Calculated properties

wurtzite MgTe (P63mc), neutral Li interstitial, 36-atom cell
functional: AM05
remark: doubtful: the moment doesn't fit the electron count, so bands are partly filled on this k-mesh
total spin moment ms of the cell: 0.689 μ_B
largest local spin magnetic moment μ_spin: 0.121 μ_B

Ga2CS (P3m1), neutral Ga vacancy (4-fold site), under +2% of biaxial strain in the (0001) plane (on the ordered crystal's own axes), 36-atom cell
functional: PBE+D3
remark: doubtful: the moment doesn't fit the electron count, so bands are partly filled on this k-mesh
total spin moment ms of the cell: 2 μ_B
largest local spin magnetic moment μ_spin: 0.855 μ_B

zincblende silicon carbide, phosphorus on the carbon site (PC), 1 of 16 replaced
functional: PW91
remark: doubtful
total spin moment ms of the cell: 0.337 μ_B
largest local spin magnetic moment μ_spin: 0.005 μ_B

γ-silicon nitride (Fd-3m, cubic), carbon on the nitrogen site (CN), 3.12% C-doped
functional: mBJ
total spin moment ms of the cell: 1 μ_B
largest local spin magnetic moment μ_spin: 0.336 μ_B